formula  symmetry  case  functional  remark  result
the reaction Rh(CH2CHCH2)(CO)2* → Rh(CH2CHCH)(CO)2* + H* on Rh(211) precovered with 1.9 CH2CHCH2 per nm²  -  1.07 nm² cell  harmonic transition-state theory on r²SCAN+rVV10//rev-vdW-DF2  the same calculation in rev-vdW-DF2 missed its lab check on clean surfaces' barriers; the slab's lower magnetic state isn't used; may be too fast, as any rise to the separated fragments isn't counted  base-10 logarithm of the reaction probability per incident gas molecule at 300 °C, if not blocked by the layer 0.0
ordered Mg0.25Zn0.75Se  P-43m, cubic  point defect Sb_Zn, alloy with an ordered atomic arrangement  hybrid DFT (HSE06)  the host's gap may be too narrow  (+2/+1) defect level above the top of the valence band 0.45 eV; (+2/+1) defect level below the bottom of the conduction band 2.19 eV; (+1/0) defect level above the top of the valence band 1.96 eV; (+1/0) defect level below the bottom of the conduction band 0.68 eV; (0/-1) defect level above the top of the valence band 2.49 eV; (0/-1) defect level below the bottom of the conduction band 0.15 eV
MgO  Fm-3m, cubic  point defect Sn_Mg, charge +1, spin 1/2, about Oh symmetry, nucleus: Sn with 6 O at 2.18 Å, part of the defect and with the most spin  DD-PBE0 on HSE06 geometries  this charge is never the stable one  Voronoi spin population of the atom 0.340 electrons
hexagonal GaN  -  point defect Mo_i, charge +2, spin 1, about Cs symmetry, nucleus: N with 4 Ga at 1.99 to 2.06 Å and 1 Mo at 2.25 Å, 2.25 Å from the atom with the most spin, mean of 2 alike  hybrid DFT (HSE06)  -  N_p↑ − N_p↓ in the atom's PAW sphere 0.029 electrons
pristine Mo(110)  -  C atom (in C2H6FSi; bonded to 3 H and Si, and to Mo of the surface) of reacted SiMe3F (split into C2H6FSi (on Mo) and CH3 (on Mo)), surface coverage 0.89 nm⁻²  r²SCAN ΔSCF on r²SCAN+rVV10 geometries  its lab check passed, but had no case like this; other products may be lower  C 1s core-level binding energy (CLBE, Fermi-level reference, aligned to one measured peak) 283.99 eV
one hydrogen atom introduced into the amorphous Cu60Zr40 structure  -  in one cell, at the highest saddle of the easiest endless path, with nearby atoms Cu 1.70, Zr 2.01, Zr 2.06 Å away  DFT (r2SCAN)  a learned potential made the glass  QTAIM charge on H -0.64 e; approximate partial molar volume of hydrogen (per atom) 2.8 Å^3; Δμ_cell from adding H -0.17 μ_B; largest displacement magnitude among host atoms (on Cu) 0.39 Å
wurtzite BeO  P63mc, hexagonal  point defect C_Be, charge state -2, off-site C (interstitial–vacancy-like), free-carrier scattering neglected, defect concentration 1×10²⁰ cm⁻³, directionally averaged  PBEsol (partly with r²SCAN force constants) + T-matrix and Boltzmann transport  the same calculation in r2SCAN missed its lab check on dopants that give free carriers; the defect's scattering is probably a little low  reduction in lattice thermal conductivity at room temperature 66 %; defect-induced thermal resistivity at room temperature 5.2 m K/kW
R3m phase of InGaZnO4 with yttrium impurities occupying 6.25% of the zinc lattice sites (7.7×10²⁰ per cm³)  -  crystal with separate Ga and Zn layers, neutral dopants in a periodic supercell, undoped r2SCAN lattice parameters, without SOC  LAK on r²SCAN geometries  not checked against measurements  E_F relative to the CB edge 0.954 eV
Ca and Ti co-doped wurtzite GaN (8.33% and 8.33% of cation sites, respectively)  -  ε = -2% (biaxial), (0001) film, Ga40Ca4Ti4N48 SQS supercell, collective wurtzite-to-wurtzite inversion via the layered-hexagonal geometry  DFT (PBEsol)  not checked against measurements  ferroelectric switching barrier 534.0 meV per formula unit; energy of the switched state relative to the initial state, with the dopant sites unchanged 6.4 meV per formula unit; P_sp (half the switching charge along c) 135.8 μC/cm2
SiHI2CH3 + HI → SiHI3 + CH4 (gas-phase protonolysis)  -  -  transition-state theory with Eckart tunneling on PBE0-D3(BJ)//ωB97X-D3(BJ)  the same calculation in ωB97M-V missed its lab check on rates  log10 k_HPL at 100 °C (k in cm³/molecule/s) -37.4; log10 k_HPL at 200 °C (k in cm³/molecule/s) -32.4; log10 k_HPL at 300 °C (k in cm³/molecule/s) -29.1; log10 k_HPL at 400 °C (k in cm³/molecule/s) -26.8
RuTi  Pm-3m, cubic  Fe diffusion by exchange with a vacancy, on the Ti sublattice, in a pair with one Ti vacancy  optB86b-vdW on r²SCAN geometries  the same calculation in r2SCAN missed its lab check; an upper bound  activation energy of diffusion at a fixed vacancy concentration 2.76 eV
H-passivated Si0.5Ge0.5(100)-2×1 surface with one H atom per dimer atom  -  band of the rock of CH3 bonded to N (the 2nd highest in wavenumber of 3 such; 3 modes per cell) at the reacting site after the step Si-H* + Hf(NMe2)4 → Si-Hf(NMe2)3* + HNMe2, 1.2 nm² surface cell  rev-vdW-DF2  not checked against measurements; one random arrangement of the alloy; the product may have lower forms  IR intensity per cell with the field normal to the surface 6.6 km/mol